[TPSS] Au2HgSiSSe3 [Cm, no. 8], in the Ag2HgSiSSe3 lattice: calculated smallest direct gap = 0.626 eV
[r2SCAN] Cs3AuI2 [I4/mmm, no. 139]: volume = 56 Å³/atom